Calculations on HgCd3Zn4Te8 [R3m] with DFT (PBEsol) yield a volume of 31 Å³/atom.
With AM05, we obtain for Co3Pu4Y [I4/mcm] (remark: doubtful) a density of states within about 0.4 eV of the Fermi level of 2.810 states/eV per atom, a spin polarisation near the Fermi level of 69.55 % and a largest spin moment on one atom of 5.009 μB.
Calculations on ordered In0.8Al0.2As0.2Sb0.8 [R3m] with PET-OMat-S (machine-learned potential) (remark: without LO-TO splitting) yield a highest zone-center phonon of 290 cm-1.
Calculations on Cu4GePbS4Se2 [Cm] with DFT (LDA) yield a theoretical band gap of 0.0 eV.